Q: What does r²SCAN give for Y6IrSi2 (P-62m)?
A: The N_4d(E_F) of Y in states/(eV·Y atom) is 0.64, the N_5d(E_F) of Ir in states/(eV·Ir atom) is 0.23 and the N_3p(E_F) of Si in states/(eV·Si atom) is 0.16.

Q: What does r²SCAN give for Ca2Rh3Bi4 (Fmmm)?
A: The N_3d(E_F) of Ca in states/(eV·Ca atom) is 0.13, the N_4d(E_F) of Rh in states/(eV·Rh atom) is 0.58, the N_6s(E_F) of Bi in states/(eV·Bi atom) is 0.020 and the N_6p(E_F) of Bi in states/(eV·Bi atom) is 0.30.

Task: estimate the r²SCAN result for HfIr2Au (P4/mmm).
Answer: N_5d(E_F) of Hf in states/(eV·Hf atom) 0.11, N_5d(E_F) of Ir in states/(eV·Ir atom) 1.20 and N_5d(E_F) of Au in states/(eV·Au atom) 0.42

Q: What does r2SCAN+rVV10 give for Rb3Ag2PdCl9 (P-3m1)?
A: The N_4d(E_F) of Ag in states/(eV·Ag atom) is 0.31, the N_4d(E_F) of Pd in states/(eV·Pd atom) is 0.41 and the N_3p(E_F) of Cl in states/(eV·Cl atom) is 0.16.

Task: estimate the r2SCAN+U result for Bi2NiSbO8 (Cmmm).
Answer: N_6s(E_F) of Bi in states/(eV·Bi atom) 0.22, N_6p(E_F) of Bi in states/(eV·Bi atom) 0.006, N_3d(E_F) of Ni in states/(eV·Ni atom) 0.053, N_5s(E_F) of Sb in states/(eV·Sb atom) 0.021, N_5p(E_F) of Sb in states/(eV·Sb atom) 0.019 and N_2p(E_F) of O in states/(eV·O atom) 0.12

Q: What does r²SCAN give for Sc2ZrIr9 (P4/mmm)?
A: The N_3d(E_F) of Sc in states/(eV·Sc atom) is 0.62, the N_4d(E_F) of Zr in states/(eV·Zr atom) is 0.60 and the N_5d(E_F) of Ir in states/(eV·Ir atom) is 0.93.

Q: What does r²SCAN give for Pd2AgBi (Fm-3m)?
A: The N_4d(E_F) of Pd in states/(eV·Pd atom) is 0.26, the N_4d(E_F) of Ag in states/(eV·Ag atom) is 0.051, the N_6s(E_F) of Bi in states/(eV·Bi atom) is 0.047 and the N_6p(E_F) of Bi in states/(eV·Bi atom) is 0.48.

Q: What does r²SCAN give for Ti6SiBi2 (P-62m)?
A: The N_3d(E_F) of Ti in states/(eV·Ti atom) is 0.88, the N_3p(E_F) of Si in states/(eV·Si atom) is 0.078, the N_6s(E_F) of Bi in states/(eV·Bi atom) is 0.003 and the N_6p(E_F) of Bi in states/(eV·Bi atom) is 0.047.

Task: estimate the r²SCAN result for RhPdSb (P4/nmm).
Answer: N_4d(E_F) of Rh in states/(eV·Rh atom) 0.16, N_4d(E_F) of Pd in states/(eV·Pd atom) 0.13, N_5s(E_F) of Sb in states/(eV·Sb atom) 0.023 and N_5p(E_F) of Sb in states/(eV·Sb atom) 0.13

Q: What does r²SCAN give for Ca5Pd2 (C2/c)?
A: The N_3d(E_F) of Ca in states/(eV·Ca atom) is 0.44 and the N_4d(E_F) of Pd in states/(eV·Pd atom) is 0.071.

Q: What does r²SCAN give for La3MgIn2 (P4/mmm)?
A: The N_5d(E_F) of La in states/(eV·La atom) is 0.93, the N_4f(E_F) of La in states/(eV·La atom) is 0.094, the N_5s(E_F) of In in states/(eV·In atom) is 0.037 and the N_5p(E_F) of In in states/(eV·In atom) is 0.42.

Q: What does r²SCAN give for La2Ni5Zn5 (Pmmm)?
A: The N_5d(E_F) of La in states/(eV·La atom) is 0.88, the N_4f(E_F) of La in states/(eV·La atom) is 0.087, the N_3d(E_F) of Ni in states/(eV·Ni atom) is 0.55 and the N_3d(E_F) of Zn in states/(eV·Zn atom) is 0.017.

Task: estimate the r²SCAN result for Nb5W4 (I4/mmm).
Answer: N_4d(E_F) of Nb in states/(eV·Nb atom) 0.64 and N_5d(E_F) of W in states/(eV·W atom) 0.51

Task: estimate the r²SCAN result for ScPt2Si2 (C2/m).
Answer: N_3d(E_F) of Sc in states/(eV·Sc atom) 0.55, N_5d(E_F) of Pt in states/(eV·Pt atom) 0.17 and N_3p(E_F) of Si in states/(eV·Si atom) 0.19

Task: estimate the r²SCAN result for Sr2Au2Sn (Immm).
Answer: N_4d(E_F) of Sr in states/(eV·Sr atom) 0.25, N_5d(E_F) of Au in states/(eV·Au atom) 0.050, N_5s(E_F) of Sn in states/(eV·Sn atom) 0.018 and N_5p(E_F) of Sn in states/(eV·Sn atom) 0.40

Q: What does r²SCAN give for Ba3Sn4Bi (I4/mcm)?
A: The N_5d(E_F) of Ba in states/(eV·Ba atom) is 0.34, the N_5s(E_F) of Sn in states/(eV·Sn atom) is 0.050, the N_5p(E_F) of Sn in states/(eV·Sn atom) is 0.43, the N_6s(E_F) of Bi in states/(eV·Bi atom) is 0.004 and the N_6p(E_F) of Bi in states/(eV·Bi atom) is 1.51.